First-principles data

| Crystal | Symmetry | Case | Method | Remark | Result | measured |
|---|---|---|---|---|---|---|
| β-gallium(II) selenide | - | two-dimensional structure, 1 layer thick | LDA | - | hole effective mass (harmonic mean over directions) 3.230 m_0 | - |
| LaMnSi | P4/nmm | - | GGA-PBEsol | - | net magnetization 0.58 μB/atom | saturation moment per atom 0.08 μB (PbFCl type) |
| lanthanum tantalate | C2/m | - | revPBE | - | theoretical band gap E_g 3.78 eV | - |
| W₂MoS₅Se | Cm | two-dimensional structure, 1 layer thick | PBE+D3(BJ) | doubtful | ionization potential 5.78 eV | - |
| (112̄0) InGaS₃ surface | R3c | 9.5 Å slab | GGA-PBEsol | - | E_vac − E_CBM 5.39 eV | - |
| Al₃S₄ | Fd3̄m | neutral Al vacancy (4-fold site), 56-atom host supercell | r²SCAN | - | DOS within ~0.4 eV of E_F 0.149 states/eV per atom | - |
| SnZnTe₂ | R3m | two-dimensional structure, 1 layer thick | rev-vdW-DF2 | doubtful | ionization potential 4.97 eV | - |
| MgGeN2 | P3m1 | - | GGA-PBE | - | V/N 12.3 Å³ per atom | - |